Calculated properties

At the LAK level, Nb$_3$MoSe$_8$ in No. 25 shows a calculated bandgap of 0.00 eV. At the DFT (LDA) level, Au$_2$Zn in No. 227 shows a lowest zone-center optical phonon frequency (negative if imaginary) of -74.84 cm^-1. At the revPBE level, SiO$_2$ in No. 182 (+2.4% biaxial strain in the (0001) plane) shows a CBM effective mass of 2.03 mₑ. Measurements on SiO2 (amorphous) find an electron mass of 0.5 m_e (film, tunnelling effective mass, thermally grown thin oxide, Fowler-Nordheim tunnelling). At the DFT-HSE06 level, HgMgSe$_2$ in No. 186 shows a calculated bandgap of 1.15 eV. At the r2SCAN+D3(BJ) level, SiCl$_3$ in No. 12 (remark: without LO-TO splitting) shows a highest phonon wavenumber at q = 0 (without LO–TO splitting) of 620 cm^-1. At the HSE06@PBE level, BeCd$_4$Se$_2$Te$_3$ in No. 8 (+2% uniaxial strain along [001], other dimensions held) shows a calculated lowest direct bandgap of 1.232 eV. At the PET-OMAD-S (machine-learned potential) level, a 2D slab of InTe (+2% biaxial strain in its plane) (remark: without LO-TO splitting) shows a highest phonon wavenumber at q = 0 (without LO–TO splitting) of 195 cm^-1. At the DFT-PBE level, WVAs$_2$Cl$_2$ in No. 187 (at 2 GPa) shows a density of electronic states g(E) within roughly 0.2 eV on either side of the Fermi level of 0.597 states/eV per atom. According to DFT-r2SCAN, HfTiSe$_4$ in No. 166 (at 6 GPa) has a density of electronic states g(E) within roughly 0.2 eV on either side of the Fermi level of 0.478 states/eV per atom. According to DFT-PBEsol, 2H-BaMnO$_3$ in No. 194 (spins ferromagnetic) has a calculated bandgap of 0.00 eV. At the DFT-PBE level, Ba$_2$HfS$_4$ in No. 139 (-0.75% biaxial strain in the (100) plane) shows an elastic strain energy of 1.327 meV per atom and an average in-plane stress (tensile positive) of -1.036 GPa. According to rev-vdW-DF2, MnNiCl$_2$I$_2$ in No. 8 has a net magnetization of 1.15 μ_B/atom.